HSE06 predicts that a neutral vacancy on the O sublattice (site 1 of 4) in Cs₂V₅O₁₃ (I4mm, No. 107) (40-atom supercell, elemental reference states) (remark: doubtful: it includes the strain energy of another functional's geometry) has a formation energy E_f of 3.69 eV.